La substituting for Hf at the 180° domain wall on (010) in ferroelectric orthorhombic (Pca2_1) HfO<sub>2</sub> (with the tetragonal pattern kept and the polar layers in register, at -2% biaxial strain across the polar axis, charge -1, defect at (0, 0, 0) of the non-polar parent's cell, one defect per 52 Å² of wall) was studied in PBEsol on r2SCAN+rVV10 geometries (remark: not checked against measurements; uncorrected for its images' field, which can attract the wall), where its absolute domain-to-domain energy difference of the defect equals 0.000 eV.